crystal  system  method  remark  result
non-crystalline In-Ga oxide of metal composition In:Ga = 2:1  O atom (bonded to 3 In and 1 Ga; 2.73 Å from the defect) at an O vacancy (charge 0; the missing O was bonded to 3 In; nearest metals In at 1.7 Å, In at 2.0 Å, In at 2.2 Å, In at 3.2 Å and In at 3.3 Å)  HSE06 on r2SCAN geometries  such values missed their lab check; a learned potential made the glass  quadrupole coupling C_Q of ¹⁷O 2.44 MHz
a-InGaZnO (In:Ga:Zn = 2:3:1)  O atom (neighbours Ga at 1.99 Å (which has 5 O), Ga at 2.04 Å (5 O), In at 2.13 Å (4 O), In at 2.20 Å (6 O); 2.48 Å from the defect) at interstitial H (charge -1; as H on metal; nearest metals Ga at 1.7 Å, In at 1.9 Å, Ga at 2.8 Å, Ga at 3.0 Å and Ga at 3.0 Å)  r2SCAN  such values missed their lab check; a learned potential made the glass; usually not the lowest form at this charge  quadrupole coupling C_Q of ¹⁷O 2.18 MHz; field-gradient asymmetry η 0.78
a-InGaZnO (In:Ga:Zn = 5:1:6)  O atom (bonded to 4 In; 3.52 Å from the defect) at interstitial H (charge -1; as H on metal; nearest metals Zn at 1.6 Å, In at 2.6 Å, Zn at 2.7 Å, Ga at 3.1 Å and Zn at 3.1 Å)  HSE06 on r2SCAN geometries  such values missed their lab check; a learned potential made the glass; usually not the lowest form at this charge; includes a lasting rearrangement of the glass  quadrupole coupling C_Q of ¹⁷O -3.27 MHz
amorphous InGaZnO4  O atom (bonded to 2 Ga and 1 Zn; 2.49 Å from the defect) at an O vacancy with one H 2.4 Å away (charge -1; as H on metal; the missing O was bonded to 3 In and 1 Ga; the metals nearest to the vacant site are Ga at 1.4 Å, In at 1.9 Å, In at 2.1 Å, In at 2.5 Å and Ga at 3.4 Å)  LAK on r2SCAN geometries  such values missed their lab check; a learned potential made the glass; it may ionize in a larger cell; metals trap two of the electrons, and in HSE06 such forms are almost never as stable as charge +1  quadrupole coupling C_Q of ¹⁷O 5.26 MHz
amorphous In-Ga-Zn oxide (In:Ga:Zn = 1:4:1)  O atom (bonded to 1 In, 2 Ga and 1 Zn; to 2 Ga and 1 Zn without the defect; 3.52 Å from the defect) at an O vacancy holding two H (charge +2; as one H on metal and a hydroxyl; the missing O was bonded to 2 Ga and 1 Zn; nearest metals Ga at 1.8 Å, Ga at 1.9 Å, Zn at 2.6 Å, Ga at 2.9 Å and Ga at 3.7 Å)  HSE06 on r2SCAN geometries  such values missed their lab check; a learned potential made the glass; the sign means little, as η is near 1  quadrupole coupling C_Q of ¹⁷O -4.15 MHz
non-crystalline In-Ga oxide of metal composition In:Ga = 1:2  O atom (bonded to 2 In and 1 Ga; to 3 In and 1 Ga without the defect; 3.96 Å from the defect) at an O vacancy holding one H (charge -1; as H on metal; the missing O was bonded to 1 In and 2 Ga; nearest metals Ga at 1.5 Å, In at 1.6 Å, Ga at 2.3 Å, Ga at 3.3 Å and In at 3.4 Å)  LAK on r2SCAN geometries  such values missed their lab check; a learned potential made the glass; metals trap two of the electrons, and in HSE06 such forms are almost never as stable as charge +1; the sign means little, as η is near 1  quadrupole coupling C_Q of ¹⁷O 3.21 MHz
non-crystalline In-Ga oxide of metal composition In:Ga = 1:5  O atom (bonded to 3 Ga at 1.84 to 1.95 Å), quenched sample no. 6, free of defects  LAK on r2SCAN geometries  such values missed their lab check; a learned potential made the glass  quadrupole coupling C_Q of ¹⁷O 5.12 MHz
amorphous In-Ga-Zn oxide (In:Ga:Zn = 5:1:3)  O atom (bonded to 1 In and 3 Zn; 2.91 Å from the defect) at interstitial H (charge -1; as a hydroxyl; nearest metals Zn at 2.5 Å, Zn at 2.8 Å, In at 2.8 Å, In at 2.8 Å and Zn at 2.8 Å)  LAK on r2SCAN geometries  such values missed their lab check; a learned potential made the glass; it may ionize in a larger cell; metals trap two of the electrons, and in HSE06 such forms are almost never as stable as charge +1; includes a lasting rearrangement of the glass  quadrupole coupling C_Q of ¹⁷O 1.76 MHz
amorphous Ga-Zn oxide (Ga:Zn = 5:1)  O atom (bonded to 3 Ga; 3.43 Å from the defect) at interstitial H (charge -1; as a hydroxyl; nearest metals Zn at 2.5 Å, Ga at 2.5 Å, Ga at 2.5 Å, Ga at 2.6 Å and Ga at 2.8 Å)  LAK on r2SCAN geometries  such values missed their lab check; a learned potential made the glass; metals trap two of the electrons; includes a lasting rearrangement of the glass  quadrupole coupling C_Q of ¹⁷O 4.48 MHz
a-InGaZnO (In:Ga:Zn = 3:2:1)  O atom (of a hydroxyl; neighbours Ga at 1.97 Å (which has 5 O), In at 2.22 Å (6 O), In at 2.36 Å (6 O); H at 1.007 Å; 1.01 Å from the defect) at interstitial H (charge -1; as a hydroxyl; nearest metals Ga at 2.4 Å, In at 2.7 Å, Ga at 2.8 Å, Ga at 3.0 Å and Ga at 3.0 Å)  LAK on r2SCAN geometries  such values missed their lab check; a learned potential made the glass; metals trap two of the electrons, and in HSE06 such forms are almost never as stable as charge +1; the sign means little, as η is near 1  quadrupole coupling C_Q of ¹⁷O 4.30 MHz; field-gradient asymmetry η 0.94
amorphous Ga-Zn oxide (Ga:Zn = 1:5)  O atom (bonded to 4 Zn; 2.72 Å from the defect) at interstitial H (charge -1; as H on metal; nearest metals Zn at 1.6 Å, Zn at 1.6 Å, Zn at 2.8 Å, Zn at 2.9 Å and Zn at 3.2 Å)  LAK on r2SCAN geometries  such values missed their lab check; a learned potential made the glass; usually not the lowest form at this charge; includes a lasting rearrangement of the glass  quadrupole coupling C_Q of ¹⁷O -1.27 MHz
a-InGaZnO (In:Ga:Zn = 1:3:6)  O atom (bonded to 1 In and 3 Zn; 3.37 Å from the defect) at an O vacancy holding one H (charge -1; as H on metal; the missing O was bonded to 1 Ga and 3 Zn; nearest metals Ga at 1.8 Å, Zn at 2.0 Å, Zn at 2.0 Å, Zn at 2.6 Å and In at 3.3 Å)  LAK on r2SCAN geometries  such values missed their lab check; a learned potential made the glass; it may ionize in a larger cell; metals trap two of the electrons, and in HSE06 such forms are almost never as stable as charge +1; the sign means little, as η is near 1  quadrupole coupling C_Q of ¹⁷O 1.36 MHz
non-crystalline Ga-Zn oxide of metal composition Ga:Zn = 1:2  O atom (bonded to 1 Ga and 3 Zn; 3.09 Å from the defect) at an O vacancy (charge 0; the missing O was bonded to 2 Ga and 1 Zn; nearest metals Zn at 1.5 Å, Ga at 1.9 Å, Ga at 2.4 Å, Ga at 2.9 Å and Zn at 3.2 Å)  LAK on r2SCAN geometries  such values missed their lab check; a learned potential made the glass; includes a lasting rearrangement of the glass  quadrupole coupling C_Q of ¹⁷O -2.27 MHz
amorphous In-Zn oxide (In:Zn = 1:3)  O atom (bonded to 1 In and 3 Zn at 1.93 to 2.12 Å), defect-free, quenched sample 6  LAK on r2SCAN geometries  such values missed their lab check; a learned potential made the glass  quadrupole coupling C_Q of ¹⁷O 2.03 MHz
non-crystalline In-Zn oxide of metal composition In:Zn = 2:1  O atom (bonded to 4 In; 3.16 Å from the defect) at an O vacancy holding one H (charge +1; as H on metal; the missing O was bonded to 3 In; nearest metals In at 2.0 Å, In at 2.3 Å, In at 2.4 Å, In at 3.1 Å and In at 3.2 Å)  r2SCAN  such values missed their lab check; a learned potential made the glass; the structure isn't a minimum in HSE06  quadrupole coupling C_Q of ¹⁷O 3.23 MHz; field-gradient asymmetry η 0.43
amorphous In-Ga-Zn oxide (In:Ga:Zn = 1:3:2)  O atom (bonded to 1 In, 1 Ga and 2 Zn; 3.81 Å from the defect) at an O vacancy holding two H (charge +2; as one H on metal and a hydroxyl; the missing O was bonded to 2 Ga and 2 Zn; nearest metals Zn at 1.5 Å, Ga at 1.9 Å, Zn at 2.2 Å, Ga at 2.3 Å and Ga at 3.3 Å)  LAK on r2SCAN geometries  such values missed their lab check; a learned potential made the glass  quadrupole coupling C_Q of ¹⁷O 2.58 MHz